According to transition-state theory on r²SCAN+rVV10, B2H6 adsorbed on dehydrated a-SiO₂ (1.4 free OH nm⁻², strained and exposed Si) (A = 1.45 nm², P = 10 Pa) (remark: not checked against measurements; one patch of a glass that a learned potential made; the slab has a lower form) has a log10 of the equilibrium fractional coverage by the intact molecule, ignoring reactions (250 °C) of -7.1. According to transition-state theory on rev-vdW-DF2//r²SCAN+rVV10, tetrakis(dimethylamido)hafnium adsorbed on a full inhibitor layer of methanethiol (bound by MeSH → CH3S* + ½ H2; 6.1 per nm²) on bare (111) face of copper (A = 1.48 nm², P = 10 Pa) (remark: not checked against measurements; with estimated vibrations) has a log10 of the equilibrium fractional coverage by the intact molecule, ignoring reactions (250 °C) of -10.4. According to transition-state theory on r²SCAN+rVV10, (cyclopentadienyl)tris(dimethylamido)zirconium adsorbed on a-Si₃N₄ slab terminated by NH₂ (4.3 nm⁻²) and NH (4.3 nm⁻²) (A = 1.16 nm², P = 10 Pa) (remark: not checked against measurements; one patch of a glass that a learned potential made; the slab has a lower form) has a log10 of the equilibrium fractional coverage by the intact molecule, ignoring reactions (250 °C) of -5.5. At the transition-state theory on HSE06-D3(BJ)//r²SCAN+rVV10 level, (cyclopentadienyl)trimethoxohafnium adsorbed on hydroxylated monoclinic ZrO₂(-111) facet bearing 4.5 bridging OH groups per square nanometer (A = 1.33 nm², P = 10 Pa) (remark: not checked against measurements; includes a rearrangement of the surface) shows a log10 of the equilibrium fractional coverage by the intact molecule, ignoring reactions (250 °C) of 0.0. According to transition-state theory on rev-vdW-DF2//r²SCAN+rVV10, tetrakis(dimethylamido)hafnium adsorbed on a full inhibitor layer of ethanol (bound by EtOH + OH* → C2H5O* + H2O; 5.9 per nm²) on amorphous HfO₂ with 6.7 OH per 100 Å² of surface (A = 1.19 nm², P = 10 Pa) (remark: not checked against measurements; one patch of a glass that a learned potential made; with estimated vibrations) has a log10 of the equilibrium fractional coverage by the intact molecule, ignoring reactions (250 °C) of -9.5. At the transition-state theory on optB88-vdW//r²SCAN+rVV10 level, HfCl4 adsorbed on a full inhibitor layer of ethanol (bound by EtOH → C2H5O* + ½ H2; 6.7 per nm²) on bare TiN(100) (1.78 nm² cell, gas at 10 Pa) (remark: not checked against measurements; with estimated vibrations) shows a log10 of the equilibrium fractional coverage by the intact molecule, ignoring reactions (250 °C) of -8.8. According to transition-state theory on optB88-vdW//r²SCAN+rVV10, MoCl5 adsorbed on a full inhibitor layer of ethanol (bound by EtOH + OH* → C2H5O* + H2O; 5.4 per nm²) on amorphous Al₂O₃ with 7.2 OH per 100 Å² of surface (A = 1.11 nm², P = 10 Pa) (remark: not checked against measurements; one patch of a glass that a learned potential made; the slab has a lower form; with estimated vibrations) has a log10 of the equilibrium fractional coverage by the intact molecule, ignoring reactions (400 °C) of -7.6. According to transition-state theory on rev-vdW-DF2//r²SCAN+rVV10, HfCl4 adsorbed on a full inhibitor layer of ethanol (bound by EtOH → C2H5O* + ½ H2; 5.9 per nm²), less one molecule per cell, on bare (110) face of molybdenum (A = 1.54 nm², P = 10 Pa) (remark: not checked against measurements; it binds more strongly between the inhibitors; its electronic state is in doubt; rates may be too high at low temperature; the reference layer relaxed to a lower form; with estimated vibrations) has a log10 of the equilibrium fractional coverage by the intact molecule, ignoring reactions (250 °C) of -10.3. At the transition-state theory on r²SCAN+rVV10 level, methoxo(methyl)bis(methylcyclopentadienyl)hafnium adsorbed on a full inhibitor layer of pyridine (bound by pyridine → pyridine*; 2.5 per nm²), less one molecule per cell, on bare (0001) face of ruthenium (A = 1.57 nm², P = 10 Pa) (remark: not checked against measurements; with estimated vibrations) shows a log10 of the equilibrium fractional coverage by the intact molecule, ignoring reactions (250 °C) of -1.3. According to transition-state theory on r²SCAN+rVV10, tetrakis(dimethylamido)titanium adsorbed on amorphous TiO₂ with 4.1 OH per 100 Å² of surface (A = 1.46 nm², P = 10 Pa) (remark: not checked against measurements; one patch of a glass that a learned potential made) has a log10 of the equilibrium fractional coverage by the intact molecule, ignoring reactions (250 °C) of -3.1. At the transition-state theory on rev-vdW-DF2//r²SCAN+rVV10 level, butanethiol adsorbed on clean TiC(100) surface (A = 1.21 nm², P = 10 Pa) (remark: not checked against measurements) shows a log10 of the equilibrium fractional coverage by the intact molecule, ignoring reactions (250 °C) of -4.9. According to transition-state theory on optB88-vdW//r²SCAN+rVV10, tris(dimethylamino)silane adsorbed on a full inhibitor layer of aniline (bound by aniline → C6H6N* + ½ H2; 2.0 per nm²), less one molecule per cell, on bare (110) face of tungsten (A = 1.48 nm², P = 10 Pa) (remark: not checked against measurements; with estimated vibrations) has a log10 of the equilibrium fractional coverage by the intact molecule, ignoring reactions (250 °C) of -4.0. According to transition-state theory on r²SCAN+rVV10, H2 adsorbed on AlN(0001), with NH2 on three in four of the top Al atoms and NH3 on the rest, carrying the product of Ru(tmm)(CO)3 → Ru(tmm)(CO)2* + CO (1.00 nm² cell, gas at 10 Pa) (remark: not checked against measurements; the polar slab has an unscreened field; the precursor's own reaction is doubtful) has a log10 of the equilibrium fractional coverage by the intact molecule, ignoring reactions (250 °C) of -7.2. At the transition-state theory on rev-vdW-DF2//r²SCAN+rVV10 level, bis(2,4-dimethylpentadienyl)ruthenium adsorbed on a-WO₃ with 4.1 OH/nm² (W native oxide model) (A = 1.46 nm², P = 10 Pa) (remark: not checked against measurements; one patch of a glass that a learned potential made) shows a log10 of the equilibrium fractional coverage by the intact molecule, ignoring reactions (250 °C) of -5.3. According to transition-state theory on optB88-vdW//r²SCAN+rVV10, Hf(NO3)4 adsorbed on amorphous Ta₂O₅ with 4.7 OH per 100 Å² of surface (A = 1.27 nm², P = 10 Pa) (remark: not checked against measurements; one patch of a glass that a learned potential made; the slab has a lower form) has a log10 of the equilibrium fractional coverage by the intact molecule, ignoring reactions (250 °C) of 0.0.